NbMn₁₂ (space group I-4m2) was studied in r2SCAN, where its E_form equals 0.10 eV/atom.
CaAgF₆ (space group P-1) was studied in r2SCAN, where its E_form equals -2.17 eV/atom.
Within r2SCAN, MnCoAl12 (space group Amm2) is found to have an E_form of -0.15 eV/atom.
Ho₅O₄(TeO₃)₂Cl₃ (space group C2/m) was studied in r2SCAN, where its E_form equals -2.95 eV/atom.
Within r2SCAN, La2SiBC (space group P21/m) is found to have an E_form of -0.56 eV/atom.
Within r2SCAN, YPd₂As₂ (space group P4/nmm) is found to have an E_form of -0.84 eV/atom.
LaYIn₄ (space group Imm2) was studied in r2SCAN, where its E_form equals -0.60 eV/atom.
Within r2SCAN, La₃Al₂Ge₂ (space group Immm) is found to have an E_form of -0.81 eV/atom.
Within r²SCAN+rVV10, CsAt (space group Pm-3m) is found to have an E_form of -1.61 eV/atom.
Within r2SCAN, Cd₂Nb₂O₇ (space group Fd-3m) is found to have an E_form of -2.35 eV/atom.
Within r2SCAN, Sr₃Cu₂Ga₇ (space group R-3m) is found to have an E_form of -0.38 eV/atom.
Y₂Au₂In₃ (space group C2/m) was studied in r2SCAN, where its E_form equals -0.69 eV/atom.